DFT results

Formula & Symmetry & Case & Theory & Remark & Result \\
\hline
4H-SiC & P63mc & Sc on Si's site next to vanadium (V, which isn't a vacancy) on Si's site, on the quasi-cubic site of Si and the quasi-cubic site of Si, net spin 1 μB at charge -1 and 2 μB at charge -2 & DD-r2SCAN + one-dimensional multiphonon theory with HSE06 coupling & the pair isn't bound at some charges; such values missed their lab check badly, and real capture can be far faster & direct multiphonon capture cross-section at 300 K (electron capture at charge -1) 3e-18 cm² \\
bixbyite In2O3 & Ia-3 & Se on O's site, net spin 0 μB at charge +6 and 1 μB at charge +5 & HSE06 + one-dimensional multiphonon theory & it has rearranged away from the named sites; one charge is never the lowest (negative U); an unsure charge correction; one vibration describes it poorly; from an extrapolated curve; near or past the s-wave limit, so it only shows fast capture; such values missed their lab check badly, and real capture can be far faster & direct multiphonon capture cross-section at 300 K (electron capture at charge +6) 1.1e-13 cm²; direct multiphonon capture cross-section at 150 K (electron capture at charge +6) 1.3e-13 cm²; direct multiphonon capture cross-section at 450 K (electron capture at charge +6) 1e-13 cm²; direct multiphonon capture coefficient at 300 K (electron capture at charge +6) 2.7e-06 cm³/s; activation energy of the capture cross-section near 300 K (electron capture at charge +6) 0.00 eV \\
tetragonal SrTiO₃ & I4/mcm & Co_Ti, total spin moment of 4 μB in the -1 charge state and 3 μB in the -2 charge state & HSE06 + one-dimensional multiphonon theory & a real capture probably passes through an excited state; depends on the cell's size; may include a distortion of the host itself; from an extrapolated curve; other routes probably dominate; such values missed their lab check badly, and real capture can be far faster & direct multiphonon capture cross-section at 300 K (hole capture at charge -2) 2.9e-16 cm²; direct multiphonon capture cross-section at 150 K (hole capture at charge -2) 3.1e-16 cm²; direct multiphonon capture cross-section at 450 K (hole capture at charge -2) 4e-16 cm²; direct multiphonon capture coefficient at 300 K (hole capture at charge -2) 1.9e-09 cm³/s; activation energy of the capture cross-section near 300 K (hole capture at charge -2) 0.01 eV \\
monoclinic HfO₂ & P2₁/c & W_Hf-V_O, oxygen site having 4 hafnium neighbours, mean distance 2.20 Å, excess of spin-up over spin-down worth 2 μB at charge +2 and 1 μB at charge +1, charge +2 relaxed to a metastable form & HSE06 + one-dimensional multiphonon theory & other routes probably dominate; such values missed their lab check badly, and real capture can be far faster & direct multiphonon capture cross-section at 300 K (electron capture at charge +2) 1.7e-20 cm²; direct multiphonon capture cross-section at 150 K (electron capture at charge +2) 1.7e-21 cm²; direct multiphonon capture cross-section at 450 K (electron capture at charge +2) 1.4e-19 cm²; direct multiphonon capture coefficient at 300 K (electron capture at charge +2) 1.6e-13 cm³/s; activation energy of the capture cross-section near 300 K (electron capture at charge +2) 0.12 eV \\